Sn$_{3}$TaS$_{8}$ [P$\bar{3}$m1, no. 164] by LDA (remark: doubtful: it includes the strain energy of another functional's geometry) => formation energy -0.64 eV per atom
YPo [R-3m] by r2SCAN => density of states within about 0.4 eV of the Fermi level 0.673 states/eV per atom, highest zone-centre vibration of the computed cell 146.6 cm⁻¹
Y$_{8}$Te$_{3}$ [R$\bar{3}$m, no. 166] by r2SCAN => volume 32.5 Å³ per atom
VNaCs$_{2}$I$_{6}$ [P$\bar{3}$m1, no. 164], [1$\bar{1}$00]–[0001] shear strain: +3% by PBEsol (remark: doubtful: the average over energy may be far from the value at the Fermi level itself, and can even change the other way) => density of states within about 0.2 eV of the Fermi level 0.705 states/eV per atom